First-principles data

Crystal & Space group & Functional & Calculated Kane energy of the transition across the least direct gap [eV] \\
\hline
KAgSe & P6₃/mmc & r2SCAN+rVV10 & 5.16 \\
Sr3Al2N4 & Pnna & r²SCAN & 0.00 \\